Q: What does BLYP give for the (11-20) surface of AlSnS2 (R-3m) (8.6 Å film)?
A: The density of states within about 0.2 eV of the Fermi level is 0.245 states/eV per atom.

Task: estimate the r²SCAN+rVV10 result for tetragonal FePt<sub>5</sub>Zn<sub>4</sub> (110) (P4/mmm, No. 123) (4.0 Å thick layer).
Answer: surface energy 2.15 J/m2

Q: What does DFT-PBEsol give for the (111) surface of Fr2WBr6 (Fm-3m) (12.3 Å film)?
A: The calculated band gap is 0.00 eV.

Q: What does DFT-PBEsol give for a Ca<sub>La</sub> center in cubic La<sub>4</sub>Si<sub>3</sub> (I-43d, No. 220) (doped with 12.5% calcium)?
A: The density of states within about 0.4 eV of the Fermi level is 0.740 states/eV per atom.

Task: estimate the WC result for a neutral C<sub>i</sub> center in triclinic Nb<sub>5</sub>S<sub>2</sub> (P-1, No. 2) (28-site supercell, μ_S at the S-rich limit) (remark: doubtful: it includes the strain energy of another functional's geometry).
Answer: formation energy -0.82 eV

Q: What does r²SCAN+rVV10 give for a neutral Mn<sub>Sn</sub> center in rhombohedral ZnMn<sub>2</sub>SnO<sub>6</sub> (R3, No. 146) (40-atom cell, μ<sub>i</sub> = μ<sub>i</sub>(pure element))?
A: The formation energy is -0.80 eV.

Q: What does rVV10+SOC give for MnS2 (R-3m)?
A: The magnetic moment is 0.98 μB/atom.

Task: estimate the DFT-PBEsol result for orthorhombic Nb<sub>2</sub>IrPdSi<sub>2</sub> (010) (Pmc2<sub>1</sub>, No. 26) (22.0 Å thick layer).
Answer: density of states within about 0.2 eV of the Fermi level 0.657 states/eV per atom

Task: estimate the DFT-r2SCAN result for tetragonal TaAu<sub>5</sub> (110) (P4/mmm, No. 123) (4.1 Å thick layer).
Answer: mean distance to the nearest neighbour 2.818 Å, distance between the film's outermost nuclei 2.127 Å and shortest distance between two atoms 2.724 Å

Q: What does DFT-PBEsol give for tetragonal LaRuNiAs<sub>2</sub> (100) (P4/nmm, No. 129) (8.5 Å thick layer)?
A: The surface energy is 1.43 J/m2.

Q: What does vdW-DF3-opt2 give for the (010) surface of SrScAgSeTe2 (Cmcm) (14.1 Å film)?
A: The calculated band gap is 0.60 eV.

Task: estimate the DFT-r2SCAN result for a neutral V<sub>S</sub> center in a sheet of Hf<sub>2</sub>SnS<sub>6</sub> (36 atoms per supercell) (remark: doubtful).
Answer: ionization potential 6.50 eV

Task: estimate the DFT-PBEsol result for orthorhombic WMo<sub>2</sub>CrC<sub>4</sub> (Imm2, No. 44).
Answer: calculated band gap 0.00 eV

Task: estimate the DFT-r2SCAN result for rhombohedral ordered Ba<sub>0.5</sub>Sr<sub>0.5</sub>Cl<sub>2</sub> (11-20) (R-3m, No. 166) (5.0 Å thick layer).
Answer: calculated smallest direct gap 5.662 eV

Task: estimate the DFT-HSE06 result for tetragonal HfTi<sub>2</sub>Si<sub>2</sub> (101) (P4/mbm, No. 127) (7.5 Å thick layer).
Answer: work function 3.75 eV

Task: estimate the DFT-HSE06 result for a S<sub>Se</sub> center in kesterite-type Cu<sub>2</sub>ZnSnSe<sub>4</sub> (substituted fraction x = 1/20).
Answer: substitution energy -0.09 eV

Task: estimate the r²SCAN+SOC result for rhombohedral PtPd<sub>2</sub>Te<sub>6</sub> (10-11) (R-3, No. 148) (11.3 Å thick layer).
Answer: work function 4.90 eV

Task: estimate the EAM (force field) result for tetragonal FePtNi<sub>2</sub> (I-4m2, No. 119).
Answer: shear modulus (Hill average) 56.46 GPa, Young's modulus (Hill average) 154.1 GPa, elastic constant C11 223.6 GPa, elastic constant C12 168.7 GPa, elastic constant C13 175.6 GPa and elastic constant C33 224.3 GPa

Q: What does vdW-DF3-opt2 give for a Sn<sub>Al</sub> center (site 1 of 2) in orthorhombic ordered Ga<sub>0.25</sub>Al<sub>0.75</sub>P (Pmm2, No. 25) (substituted fraction x = 1/12) (remark: doubtful: it includes the strain energy of another functional's geometry)?
A: The substitution energy is 2.25 eV.

Task: estimate the HSE03 result for a Pd<sub>Nb</sub> center in Cr3Si-type Nb<sub>3</sub>Pt (substituted fraction x = 1/24).
Answer: density of states within about 0.4 eV of the Fermi level 0.798 states/eV per atom

Q: What does DFT-PBEsol give for orthorhombic W<sub>2</sub>Pt<sub>3</sub>Pd (110) (Pmm2, No. 25) (4.5 Å thick layer)?
A: The surface energy is 2.24 J/m2.

Q: What does SCAN+rVV10 give for the (11-20) surface of Mg2Ag3In (P-3m1) (9.4 Å film)?
A: The work function is 4.21 eV.

Q: What does DFT-HSE06 give for hexagonal MnNi<sub>5</sub> (10-10) (P-62m, No. 189) (7.4 Å thick layer)?
A: The magnetic moment is 1.40 μB/atom.

Task: estimate the DFT-HSE06 result for a Mg<sub>Nb</sub> center in beta-Nb<sub>2</sub>C (P-31m, No. 162) (substituted fraction x = 1/18).
Answer: density of states within about 0.4 eV of the Fermi level 0.367 states/eV per atom